First-principles data

Formula  Symmetry  Case  Method  Remark  Result
Zr3Ti3In2C2  Pmmm  -  DFT-LDA  -  density of electronic states g(E) within roughly 0.2 eV on either side of the Fermi level 0.714 states/eV per atom; relative energy E_rel (reference: P-4m2 ordering) -31.82 meV/atom
ZrMoS4  P-6m2  -  SCAN  doubtful  density of electronic states g(E) within roughly 0.2 eV on either side of the Fermi level 0.140 states/eV per atom
La2NiSiS6  P4/mmm  at a pressure of 5 GPa  DFT (PBE)  -  density of electronic states g(E) within roughly 0.2 eV on either side of the Fermi level 0.284 states/eV per atom
Pt2AgCu3  Pm  -  RPBE  -  density of electronic states g(E) within roughly 0.2 eV on either side of the Fermi level 0.379 states/eV per atom